First-principles data

## InGaZnO4 (amorphous, quench rate = 270 K/ps), O atom (bonded to 2 In and 1 Ga at 1.92 to 2.19 Å), pristine structure from quench run 1
r²SCAN results
remark: such values missed their lab check; a learned potential made the glass
¹⁷O quadrupolar coupling constant C_Q: 2.71 MHz
quadrupolar asymmetry: 0.54